DD-PBE0 on HSE06 geometries predicts that chlorine substituting for oxygen adjacent to calcium substituting for zirconium in monoclinic zirconia [P21/c] (charge -2, spin 1/2, on the O site with 3 Zr at a mean 2.09 Å, about C1 symmetry, nucleus: Zr with 6 O at 2.05 to 2.29 Å and 1 Cl at 2.47 Å, with the most spin) (remark: hardly checked against measurements for such a metal; the orbital term is left out, and may be large; the isotropic part lacks core polarization) has an axial hyperfine parameter b of ⁹¹Zr (defined by A∥ = a + 2b) of -9.84 MHz.
r2SCAN on HSE06 geometries predicts that W on Hf's site next to a vacancy of O in HfZrO4 [Pc] (polar orthorhombic phase, Hf and Zr in alternate (001) planes, charge 0, spin 1, on the O site with 2 Hf and 2 Zr at a mean 2.19 Å, about C1 symmetry, nucleus: Zr with 6 O at 2.07 to 2.21 Å, 3.33 Å from the atom with the most spin) (remark: hardly checked against measurements for such a metal; the isotropic part lacks core polarization; in a test radical the isotropic part was over 25% off the all-electron value) has an axial hyperfine parameter b of ⁹¹Zr (defined by A∥ = a + 2b) of 1.09 MHz.